According to r2SCAN+U, Li<sub>3</sub>Cu<sub>4</sub>NiO<sub>8</sub> (No. 12) has an electrons per atom (filled shells, Cu 3d) of 9.1, a band centre from the Fermi level (filled shells, Cu 3d) of -3.18 eV, an electrons per atom (filled shells, Ni 3d) of 8.1, a band centre from the Fermi level (filled shells, Ni 3d) of -4.08 eV, an electrons per atom (filled shells, O 2p) of 5.1 and a band centre from the Fermi level (filled shells, O 2p) of -3.90 eV.
According to r²SCAN, Gd4TiO4Se4 (C2/m) has an electrons per atom (filled shells, O 2p) of 4.8, a band centre from the valence band top (filled shells, O 2p) of -3.72 eV, an electrons per atom (filled shells, Se 4p) of 4.7 and a band centre from the valence band top (filled shells, Se 4p) of -1.71 eV.
According to r2SCAN+rVV10, RbOsH<sub>2</sub>Cl<sub>8</sub> (No. 2) has an electrons per atom (filled shells, Rb 4p) of 6.0, a band centre from the valence band top (filled shells, Rb 4p) of -8.93 eV, an electrons per atom (filled shells, Os 5d) of 5.7, a band centre from the valence band top (filled shells, Os 5d) of -3.60 eV, an electrons per atom (filled shells, H 1s) of 0.4 and a band centre from the valence band top (filled shells, H 1s) of -5.35 eV.
At the r²SCAN level, Ra<sub>2</sub>Ge (No. 62) shows an electrons per atom (filled shells, Ge 4s) of 1.8, a band centre from the Fermi level (filled shells, Ge 4s) of -7.15 eV, an electrons per atom (filled shells, Ge 4p) of 4.3 and a band centre from the Fermi level (filled shells, Ge 4p) of -1.00 eV.
At the r²SCAN level, La<sub>4</sub>YSn<sub>3</sub> (No. 140) shows an electrons per atom (filled shells, Sn 5s) of 1.3, a band centre from the Fermi level (filled shells, Sn 5s) of -7.20 eV, an electrons per atom (filled shells, Sn 5p) of 3.0 and a band centre from the Fermi level (filled shells, Sn 5p) of -1.88 eV.
According to r²SCAN, LaNiAl<sub>4</sub> (No. 63) has an electrons per atom (filled shells, La 5d) of 2.6, a band centre from the Fermi level (filled shells, La 5d) of -2.44 eV, an electrons per atom (filled shells, La 4f) of 0.2, a band centre from the Fermi level (filled shells, La 4f) of -1.57 eV, an electrons per atom (filled shells, Ni 3d) of 8.9 and a band centre from the Fermi level (filled shells, Ni 3d) of -2.46 eV.
According to r²SCAN, La<sub>2</sub>MnRh<sub>3</sub>P<sub>4</sub> (No. 115) has an electrons per atom (filled shells, La 5d) of 2.3, a band centre from the Fermi level (filled shells, La 5d) of -3.11 eV, an electrons per atom (filled shells, La 4f) of 0.2, a band centre from the Fermi level (filled shells, La 4f) of -2.04 eV, an electrons per atom (filled shells, Mn 3d) of 5.6 and a band centre from the Fermi level (filled shells, Mn 3d) of -3.11 eV.
According to r2SCAN+U, UGeCl<sub>6</sub> (No. 148) has an electrons per atom (filled shells, U 6d) of 2.1, an electrons per atom (filled shells, U 5f) of 2.8, a band centre from the valence band top (filled shells, U 5f) of -1.27 eV, an electrons per atom (filled shells, Ge 4s) of 1.9, a band centre from the valence band top (filled shells, Ge 4s) of -6.36 eV and an electrons per atom (filled shells, Ge 4p) of 1.4.
According to r²SCAN, RbLaF<sub>4</sub> (No. 123) has an electrons per atom (filled shells, Rb 4p) of 6.0, a band centre from the valence band top (filled shells, Rb 4p) of -6.57 eV, an electrons per atom (filled shells, La 5d) of 0.9, a band centre from the valence band top (filled shells, La 5d) of -1.77 eV, an electrons per atom (filled shells, La 4f) of 0.2 and a band centre from the valence band top (filled shells, La 4f) of -0.91 eV.
At the r²SCAN level, BaYPd<sub>8</sub>B<sub>2</sub> (No. 191) shows an electrons per atom (filled shells, B 2p) of 2.4 and a band centre from the Fermi level (filled shells, B 2p) of -4.79 eV.
At the r²SCAN level, ZnGa2Bi2 (P4/mbm) shows an electrons per atom (filled shells, Bi 6s) of 1.8, a band centre from the Fermi level (filled shells, Bi 6s) of -10.83 eV, an electrons per atom (filled shells, Bi 6p) of 3.1 and a band centre from the Fermi level (filled shells, Bi 6p) of -2.72 eV.
At the r²SCAN level, Cr<sub>3</sub>NiB<sub>3</sub> (No. 63) shows an electrons per atom (filled shells, Cr 3d) of 5.1, a band centre from the Fermi level (filled shells, Cr 3d) of -2.79 eV, an electrons per atom (filled shells, Ni 3d) of 8.7, a band centre from the Fermi level (filled shells, Ni 3d) of -3.15 eV, an electrons per atom (filled shells, B 2p) of 2.6 and a band centre from the Fermi level (filled shells, B 2p) of -5.10 eV.
According to r²SCAN, SrMgAl (No. 44) has an electrons per atom (filled shells, Al 3p) of 3.3 and a band centre from the Fermi level (filled shells, Al 3p) of -1.59 eV.
According to r²SCAN, Mg<sub>2</sub>Ni<sub>3</sub>P (No. 166) has an electrons per atom (filled shells, Ni 3d) of 9.0, a band centre from the Fermi level (filled shells, Ni 3d) of -2.26 eV, an electrons per atom (filled shells, P 3p) of 4.1 and a band centre from the Fermi level (filled shells, P 3p) of -5.57 eV.
At the r2SCAN+rVV10 level, Sb<sub>3</sub>SeI<sub>7</sub> (No. 156) shows an electrons per atom (filled shells, Sb 5s) of 2.0, a band centre from the valence band top (filled shells, Sb 5s) of -8.12 eV, an electrons per atom (filled shells, Sb 5p) of 2.4, an electrons per atom (filled shells, Se 4p) of 4.4, a band centre from the valence band top (filled shells, Se 4p) of -2.33 eV and an electrons per atom (filled shells, I 5p) of 5.2.
According to r²SCAN, In<sub>16</sub>Sn<sub>12</sub>Bi (No. 8) has an electrons per atom (filled shells, In 5s) of 1.3, a band centre from the Fermi level (filled shells, In 5s) of -4.79 eV, an electrons per atom (filled shells, In 5p) of 1.7, a band centre from the Fermi level (filled shells, In 5p) of -3.56 eV, an electrons per atom (filled shells, Sn 5s) of 1.5 and a band centre from the Fermi level (filled shells, Sn 5s) of -6.83 eV.
According to r2SCAN+rVV10, RbKS<sub>2</sub> (No. 189) has an electrons per atom (filled shells, Rb 4p) of 6.0, a band centre from the valence band top (filled shells, Rb 4p) of -10.76 eV, an electrons per atom (filled shells, K 3p) of 6.0, a band centre from the valence band top (filled shells, K 3p) of -13.47 eV, an electrons per atom (filled shells, S 3p) of 4.8 and a band centre from the valence band top (filled shells, S 3p) of -2.03 eV.
At the r2SCAN+rVV10 level, Cd<sub>4</sub>TeSe<sub>3</sub> (No. 25) shows an electrons per atom (filled shells, Cd 4d) of 10, a band centre from the valence band top (filled shells, Cd 4d) of -8.15 eV, an electrons per atom (filled shells, Te 5s) of 1.9, a band centre from the valence band top (filled shells, Te 5s) of -10.67 eV, an electrons per atom (filled shells, Te 5p) of 5.1 and a band centre from the valence band top (filled shells, Te 5p) of -1.83 eV.
At the r²SCAN level, CoPd<sub>2</sub>Pt (No. 123) shows an electrons per atom (filled shells, Co 3d) of 7.6, a band centre from the Fermi level (filled shells, Co 3d) of -2.76 eV, an electrons per atom (filled shells, Pd 4d) of 9.3, a band centre from the Fermi level (filled shells, Pd 4d) of -3.11 eV, an electrons per atom (filled shells, Pt 5d) of 9.0 and a band centre from the Fermi level (filled shells, Pt 5d) of -2.91 eV.
At the r²SCAN level, Na<sub>15</sub>Sn<sub>4</sub> (No. 220) shows an electrons per atom (filled shells, Sn 5s) of 1.7, a band centre from the Fermi level (filled shells, Sn 5s) of -6.40 eV, an electrons per atom (filled shells, Sn 5p) of 3.9 and a band centre from the Fermi level (filled shells, Sn 5p) of -0.84 eV.
At the r²SCAN level, Ni6GaAs (P4/mmm) shows an electrons per atom (filled shells, Ni 3d) of 8.9, a band centre from the Fermi level (filled shells, Ni 3d) of -1.98 eV, an electrons per atom (filled shells, Ga 4s) of 1.3, a band centre from the Fermi level (filled shells, Ga 4s) of -7.65 eV, an electrons per atom (filled shells, Ga 4p) of 2.5 and a band centre from the Fermi level (filled shells, Ga 4p) of -4.43 eV.
At the r2SCAN+rVV10 level, La<sub>3</sub>Te<sub>4</sub> (No. 220) shows an electrons per atom (filled shells, La 5d) of 2.0, an electrons per atom (filled shells, La 4f) of 0.2, a band centre from the Fermi level (filled shells, La 4f) of -2.43 eV, an electrons per atom (filled shells, Te 5s) of 1.7, a band centre from the Fermi level (filled shells, Te 5s) of -12.18 eV and an electrons per atom (filled shells, Te 5p) of 4.4.
According to r2SCAN+rVV10, Ba<sub>8</sub>Rh<sub>3</sub>Se (No. 166) has an electrons per atom (filled shells, Ba 5p) of 6.0, a band centre from the Fermi level (filled shells, Ba 5p) of -13.99 eV, an electrons per atom (filled shells, Rh 4d) of 9.1, a band centre from the Fermi level (filled shells, Rh 4d) of -1.70 eV, an electrons per atom (filled shells, Se 4p) of 5.4 and a band centre from the Fermi level (filled shells, Se 4p) of -3.45 eV.
According to r²SCAN, La<sub>4</sub>AuZn (No. 62) has an electrons per atom (filled shells, La 5d) of 2.4, a band centre from the Fermi level (filled shells, La 5d) of -1.26 eV, an electrons per atom (filled shells, La 4f) of 0.1, a band centre from the Fermi level (filled shells, La 4f) of -1.13 eV, an electrons per atom (filled shells, Au 5d) of 9.5 and a band centre from the Fermi level (filled shells, Au 5d) of -4.93 eV.
At the r2SCAN+U level, LaAg<sub>2</sub>CuF<sub>8</sub> (No. 2) shows an electrons per atom (filled shells, Cu 3d) of 9.1, a band centre from the Fermi level (filled shells, Cu 3d) of -3.94 eV, an electrons per atom (filled shells, F 2p) of 5.6 and a band centre from the Fermi level (filled shells, F 2p) of -3.81 eV.
According to r²SCAN, TaNiRhCu (No. 119) has an electrons per atom (filled shells, Ta 5d) of 4.0, a band centre from the Fermi level (filled shells, Ta 5d) of -3.14 eV, an electrons per atom (filled shells, Ni 3d) of 8.8, a band centre from the Fermi level (filled shells, Ni 3d) of -2.02 eV, an electrons per atom (filled shells, Rh 4d) of 8.3 and a band centre from the Fermi level (filled shells, Rh 4d) of -3.12 eV.
According to r2SCAN+rVV10, K3PuSb2Te6 (C2/m) has an electrons per atom (filled shells, K 3p) of 6.0, a band centre from the valence band top (filled shells, K 3p) of -14.04 eV, an electrons per atom (filled shells, Pu 6d) of 2.1, an electrons per atom (filled shells, Pu 5f) of 5.3, a band centre from the valence band top (filled shells, Pu 5f) of -0.55 eV and an electrons per atom (filled shells, Sb 5s) of 2.0.
According to r²SCAN, Zr<sub>2</sub>Ti<sub>5</sub>Co<sub>2</sub>Ni (No. 127) has an electrons per atom (filled shells, Ni 3d) of 8.8 and a band centre from the Fermi level (filled shells, Ni 3d) of -2.60 eV.
According to r²SCAN, Mg<sub>14</sub>CrCu (No. 187) has an electrons per atom (filled shells, Cr 3d) of 5.2, a band centre from the Fermi level (filled shells, Cr 3d) of -1.97 eV, an electrons per atom (filled shells, Cu 3d) of 9.9 and a band centre from the Fermi level (filled shells, Cu 3d) of -2.84 eV.
At the r²SCAN level, CaInGe (No. 12) shows an electrons per atom (filled shells, Ge 4p) of 3.3 and a band centre from the Fermi level (filled shells, Ge 4p) of -2.83 eV.
At the r2SCAN+U level, BaEu<sub>2</sub>Mn<sub>2</sub>O<sub>7</sub> (No. 63) shows an electrons per atom (filled shells, Ba 5p) of 5.9, a band centre from the Fermi level (filled shells, Ba 5p) of -11.57 eV, an electrons per atom (filled shells, Eu 5d) of 1.1, a band centre from the Fermi level (filled shells, Eu 5d) of -3.80 eV, an electrons per atom (filled shells, Eu 4f) of 6.4 and a band centre from the Fermi level (filled shells, Eu 4f) of -0.87 eV.
According to r2SCAN+U, TlCo<sub>2</sub>PaO<sub>6</sub> (No. 63) has an electrons per atom (filled shells, Tl 6s) of 1.9, a band centre from the valence band top (filled shells, Tl 6s) of -3.11 eV, an electrons per atom (filled shells, Tl 6p) of 0.5, a band centre from the valence band top (filled shells, Tl 6p) of -2.38 eV, an electrons per atom (filled shells, Co 3d) of 6.8 and a band centre from the valence band top (filled shells, Co 3d) of -4.11 eV.